{"compound": "Co4NiCu", "space_group": "P3m1", "method": "PET-OMat-S (machine-learned potential)", "bulk modulus B0 [GPa]": 167}
{"compound": "MgSc2TaN4", "space_group": "P2/m", "system": "neutral missing scandium atom (v_Sc) (site 2 of 2), 32-atom supercell, elemental reference states", "method": "r2SCAN+SOC", "formation energy E_f [eV]": 5.22}